Computed values

1. BH2N(C(CH3)(NCH3))(CH3)(ad) on the ruthenium (0001) crystal face: detailed balance with unit sticking on RPBE//rev-vdW-DF2 (remark: the same calculation in rev-vdW-DF2 missed its lab check on binding energies) log10 of the thermal desorption rate constant k_des in s⁻¹ at 200 °C 6.5, log10 of the thermal desorption rate constant k_des in s⁻¹ at 300 °C 9.0, log10 of the thermal desorption rate constant k_des in s⁻¹ at 400 °C 10.7
2. MoOF4 + Si → MoOF3 + SiF reaction with all species adsorbed on Mo(110): optB88-vdW//rev-vdW-DF2 (remark: the same calculation in rev-vdW-DF2 missed its lab check; the saddle is mainly another motion than the bond's breaking) activation energy relative to the separately adsorbed reactants 0.45 eV
3. α-cristobalite SiO2(101) with 4.9 single silanols per nm², etch step (*O)3Si(SH) + H2O(g) → (*O)3Si(OH) + H2S(g) (H2O replacing SH), 1.63 nm² cell: RPBE//r2SCAN+rVV10 (remark: r2SCAN+rVV10 missed its lab check on barriers; a higher saddle may lie on the way) activation energy Ea with respect to the adsorbed reactant state 1.47 eV, E(TS) − E(separated reactants) 1.06 eV, reverse barrier height measured from the adsorbed product state 1.67 eV
4. H:Si(001)-2×1, band of the Si-B stretch of BH2 bonded to two Si (mixed with the motion of the slab's own bonds; the lower in wavenumber of 2 such; one mode per cell) at the reacting site after the step BH3(g) + H* → BH2* + H2(g) (at a surface Si atom), simulation cell of 2.4 nm²: r2SCAN+rVV10 (remark: not checked against measurements; this method's intensities are noisy on Si and Ge, and weak ones by twofold or more; the product may have lower forms) per-cell infrared absorption intensity for light polarized normal to the surface 1.2 km/mol
5. h-boron nitride (P63/mmc, #194), W at an interstitial site: HSE06 (remark: a lower state may be missing; this method missed its lab check on levels) free-to-bound emission linewidth at 300 K (hole capture in charge state 0) 0.47 eV
6. an isolated pair of neutral Sc and Ti atoms, lowest electronic state found, relative to the separate atoms: scalar-relativistic ωB97M-V (remark: not checked against measurements) interaction energy at a separation of 1.8 Å 0.926 eV, interaction energy at a separation of 2 Å 0.340 eV
7. Pca2₁ HfO2 with Sc on 6.25% and W on 3.12% of the cation sites, cell and ions relaxed to zero stress, single Hf29Sc2WO64 SQS cell: r2SCAN+rVV10 (remark: not checked against measurements) Hill average of the bulk modulus, KH 219 GPa, shear modulus G (VRH) 117 GPa
8. Mo substituting for one Pt atom in the first layer of the Pt(111) surface: RPBE on rescaled rev-vdW-DF2 geometries (remark: the same calculation in rev-vdW-DF2 missed its lab check on pure metals) ΔE_sub (Mo from Mo(s), Pt to Pt(s)) -0.71 eV, solute segregation energy (zero at the corresponding site 4.6 Å deep, negative where this site is more stable) 1.04 eV
9. the reaction SiO* → O* + Si* on Si-terminated CoSi2(111): optB88-vdW//rev-vdW-DF2 (remark: not checked against measurements) reaction energy relative to isolated adsorbed species, without coadsorbate interactions 0.82 eV
10. InGaZnO4 in a low-density amorphous state at 5.53 g/cm³, O atom (bonded to 1 In and 2 Ga at 1.85 to 2.21 Å), defect-free, melt-quenched sample 3: r²SCAN (remark: such values missed their lab check; a learned potential made the glass) ¹⁷O quadrupole coupling constant (C_Q) 4.27 MHz, asymmetry parameter η of the electric field gradient tensor 0.39
11. film of HfO2 on nitrided-SiO2/Si(001), Si atom (bonded to 1 H at 1.48 Å, 1 O at 1.66 Å and 2 Si at 2.35 to 2.36 Å; 0.4 Å into the Si from the Si/SiO2 interface at the channel's upper face) in a stack: HSE06 ΔSCF (remark: atoms' shifts narrowly missed their lab check; one small model of the interface; the frozen core made Si's shifts 12% too large in test molecules) Si 2p XPS peak shift towards higher binding energy from the average position inside the elemental silicon 1.06 eV
12. otherwise H-passivated Ge(001)-2×1 surface, reaction Si3H8(g) → Si2H5* + SiH3* (dissociative adsorption) at the two atoms of one dimer (bare Ge and bare Ge), surface supercell of 2.56 nm²: transition-state theory on r2SCAN+rVV10 (remark: this method missed its lab check on barriers; one fragment hasn't reached its own site) log10 r (r in s⁻¹ per free site), from the gas phase at 1 Torr and 300 °C 1.1, log10 r (r in s⁻¹ per free site), from the gas phase at 1 Torr and 400 °C 0.9, log10 r (r in s⁻¹ per free site), from the gas phase at 1 Torr and 500 °C 0.8, log10[k(300 °C)/s⁻¹], starting from the adsorbed state 8.6, log10[k(400 °C)/s⁻¹], starting from the adsorbed state 9.0, log10[k(500 °C)/s⁻¹], starting from the adsorbed state 9.4